Simulation summary

With BEEF-vdW on rev-vdW-DF2 geometries, we obtain for an ordered monolayer of the carboxylic acid C12H25NO2 (R-COOH → RCOO* + ½ H2, R = 11-aminoundecyl) on clean (110) facet of NiAl (remark: this kind of calculation missed its lab check) a surface coverage giving the lowest energy per molecule, out of 3.46 and 4.33 of 3.46 molecules/nm². With r2SCAN+rVV10 on rev-vdW-DF2 geometries, we obtain for an ordered monolayer of the silanetriol C11H27NO3Si (O-H* + R-Si(OH)3 → O-Si(OH)2R* + H2O, R = 11-aminoundecyl) on hydroxylated α-Al2O3(0001) slab with 15.3 bridging OH per nm² of surface (remark: this kind of calculation missed its lab check; the silanes aren't cross-linked) a surface coverage giving the lowest energy per molecule, out of 3.41 and 5.11 of 3.41 molecules/nm². Calculations on an ordered monolayer of the alkene C20H40 (Ge-H* + R-CH=CH2 → Ge-CH2CH2R*, R = octadecyl) on H-capped Ge(111) (every first-layer Ge bearing a single H) with BEEF-vdW on rev-vdW-DF2 geometries (remark: this kind of calculation missed its lab check) yield a surface coverage giving the lowest energy per molecule, out of 3.61 and 4.81 of 4.81 molecules/nm². Calculations on an ordered monolayer of the thiol C4H10S (R-SH → RS* + ½ H2, R = butyl) on clean Al(111) single-crystal surface with optB88-vdW on rev-vdW-DF2 geometries (remark: this kind of calculation missed its lab check) yield a most favourable monolayer density in terms of energy per molecule (of 3.63, 4.15 and 4.84) of 3.63 molecules/nm². Calculations on an ordered monolayer of the carboxylic acid C13H10O2 (R-COOH → RCOO* + H*, R = biphenyl-4-yl, H* on a surface anion) on bare monoclinic ZrO2(-111) with rev-vdW-DF2 (remark: this kind of calculation missed its lab check) yield a surface coverage giving the lowest energy per molecule, out of 2.25 and 4.51 of 2.25 molecules/nm². Calculations on an ordered monolayer of the carboxylic acid C19H38O2 (R-COOH → RCOO* + H*, R = octadecyl, H* on a surface anion) on clean wurtzite ZnO(10-10) slab with optB88-vdW on rev-vdW-DF2 geometries (remark: this kind of calculation missed its lab check) yield a most favourable monolayer density in terms of energy per molecule (of 2.98, 3.98 and 4.47) of 2.98 molecules/nm². With optB88-vdW on rev-vdW-DF2 geometries, we obtain for an ordered monolayer of the thiol C11H24S (R-SH → RS* + ½ H2, R = undecyl) on bare RuAl(110) (remark: this kind of calculation missed its lab check; r2SCAN+rVV10's magnetism here may be an artefact) a most favourable monolayer density in terms of energy per molecule (of 3.19, 3.99 and 5.32) of 3.99 molecules/nm². With r2SCAN+rVV10 on rev-vdW-DF2 geometries, we obtain for an ordered monolayer of the alcohol C4H10O (R-OH → RO* + H*, R = butyl, H* on a surface anion) on adsorbate-free β-phase Ga2O3(010) (remark: this kind of calculation missed its lab check; at one density or more, includes a rearrangement of the surface) a most favourable monolayer density in terms of energy per molecule (of 1.46, 2.91 and 4.37) of 1.46 molecules/nm². With r2SCAN+rVV10 on rev-vdW-DF2 geometries, we obtain for an ordered monolayer of the thiol C10H5F17S (R-SH → RS* + ½ H2, R = 1H,1H,2H,2H-perfluorodecyl) on bare Ir(111) (remark: this kind of calculation missed its lab check) a most favourable monolayer density in terms of energy per molecule (of 2.24, 2.62 and 3.14) of 2.62 molecules/nm².